First-principles data

| crystal | functional | minimum bond length from adsorbed-species oxygen to surface iridium [Å] | minimum bond length from adsorbed-species carbon to surface iridium [Å] | minimum bond length from adsorbed-species silicon to surface iridium [Å] | d_max(O-C) within the adsorbate [Å] | longest C-C bond length in the adsorbate [Å] | intra-adsorbate O–Si bond length [Å] |
|---|---|---|---|---|---|---|---|
| SiH2OC(CF3)(CHC(CF3)(O)) adsorbed on Ir(100) | rev-vdW-DF2 | 2.13 | 2.13 | 2.35 | 1.41 | 1.55 | 1.72 |